According to PBEsol, Hg2MgS4Zn (space group P3m1) (P3m1 atomic arrangement with 30% mixed pairs) has a mass per unit volume of 5.557 g cm⁻³, an avg. NN distance rNN of 2.434 Å, a unit cell dimension a of 4.021 Å and a c of 26.43 Å.